{"formula": "(100)-oriented tetragonal K2 Na1 Nb1 Se4 surface", "sg": "I-42m", "case": "12.0 Å thick film", "xc": "TASK", "E_vac − E_CBM [eV]": 3.43}
{"formula": "(100)-oriented orthorhombic Ca2 Ge1 P2 surface", "sg": "Cmc2_1", "case": "7.6 Å thick film", "xc": "WC", "E_vac − E_CBM [eV]": 2.17}
{"formula": "(100)-oriented tetragonal Ba4 Bi1 O1 P1 surface", "sg": "I4mm", "case": "10.2 Å thick film", "xc": "hybrid DFT (HSE06)", "E_vac − E_CBM [eV]": 1.46}
{"formula": "(100)-oriented orthorhombic Br3 Cl1 Mg1 Rb2 surface", "sg": "Immm", "case": "5.0 Å thick film", "xc": "DFT (r2SCAN)", "E_vac − E_CBM [eV]": 1.55}
{"formula": "monoclinic GaS (gallium monosulfide)", "sg": "C2/m", "case": "two-dimensional crystal, 3-layer", "xc": "DFT-LDA", "E_vac − E_CBM [eV]": 4.09}
{"formula": "(11-20)-oriented trigonal ordered ZnS0.25Se0.75 surface", "sg": "P3m1", "case": "5.9 Å thick film", "xc": "PBEsol+D3(BJ)", "E_vac − E_CBM [eV]": 3.46}
{"formula": "(100)-oriented orthorhombic Ge1 La2 S5 surface", "sg": "Pbam", "case": "3.9 Å thick film", "xc": "optB88-vdW", "E_vac − E_CBM [eV]": 5.40}
{"formula": "RbVBr3", "case": "(10-10) film, about 13 Å thick", "xc": "hybrid DFT (HSE06)", "E_vac − E_CBM [eV]": 1.36}
{"formula": "YWN3", "sg": "Ama2", "case": "(010) surface, 21.7 Å film", "xc": "hybrid DFT (HSE06)", "E_vac − E_CBM [eV]": 3.01}
{"formula": "Mg2ZnN2", "sg": "I4/mmm", "case": "(110) surface, 13.3 Å film", "xc": "HSE03", "E_vac − E_CBM [eV]": 3.13}
{"formula": "InAl2P2Sb", "sg": "P3m1", "case": "(11-20) surface, 4.1 Å film", "xc": "HSE12", "remark": "doubtful: this k-mesh is coarse for a metal", "E_vac − E_CBM [eV]": 3.40}
{"formula": "(010)-oriented tetragonal Ag1 Cl7 Cs2 surface", "sg": "I4/mmm", "case": "11.3 Å thick film", "xc": "HISS", "E_vac − E_CBM [eV]": 5.87}
{"formula": "CsSnSbBr6", "sg": "P312", "case": "(11-20) surface, 11.2 Å film", "xc": "vdW-DF-cx", "E_vac − E_CBM [eV]": 4.14}
{"formula": "MnZrS3", "sg": "P21/m", "case": "(001) surface, 14.4 Å film", "xc": "DFT (r2SCAN)", "E_vac − E_CBM [eV]": 5.25}
{"formula": "trigonal Cs2SnCl6 (cesium chlorostannate)", "sg": "P-3m1", "case": "(10-10) face, 18.7 Å thick film", "xc": "DFT-LDA", "E_vac − E_CBM [eV]": 3.82}
{"formula": "LaZnPO", "sg": "P4/nmm", "case": "(100) surface, 10.0 Å film", "xc": "BEEF-vdW", "E_vac − E_CBM [eV]": 3.03}